According to DFT-r2SCAN, the (010) facet of monoclinic Mn2TiS4 (space group C2/m) (d_slab = 8.2 Å) has a magnetization M of 1.37 μ_B/atom.
According to r2SCAN+rVV10, O substituting for N (next to 4 Nb and 2 Zr) in ZrNbCN (space group Pmm2) (1 in 8) has a substitution energy E_sub of -1.74 eV.
According to DFT (LDA), the (100) surface of SrCo2Ga2 (space group I4/mmm) (4.1 Å film) (remark: doubtful) has a spin polarization near E_F of -44.22 %.
According to r2SCAN+D4, trigonal Sr2CdO3 (space group P-3m1) has a formation enthalpy of -2.43 eV per atom.